First-principles data

We ran DFT-PBEsol on GaIn3N2Sb2 (Pm) (-1.2% uniaxial strain along [001]) (remark: doubtful: the average over energy may be far from the value at the Fermi level itself, and can even change the other way) and found that its electronic DOS in a window of about ±0.2 eV centered on the Fermi energy is 0.272 states/eV per atom.
We ran r2SCAN+D3(BJ) on trigonal ZrW2S8 (P-3m1) and found that its E_form is -0.72 eV/atom.
When cubic Co7Al (Fm-3m) is calculated with MEAM (force field), the isotropic shear modulus μ (Hill approximation) is 71.10 GPa, the VRH-averaged elastic modulus E is 191.1 GPa, the elastic constant C11 is 257.5 GPa, the elastic constant C12 is 177.7 GPa, the elastic constant C44 is 104.6 GPa and the Poisson's ratio (Voigt–Reuss–Hill average) is 0.344.
We ran DFT-HSE06 on LiHgSeH (R-3m) and found that its E_form is -0.35 eV/atom.